DFT results

When the (100) surface of thallium indium iodide TlIn4I5 [#71] (7.2 Å film) is calculated with PBEsol, the calculated direct band gap is 0.984 eV.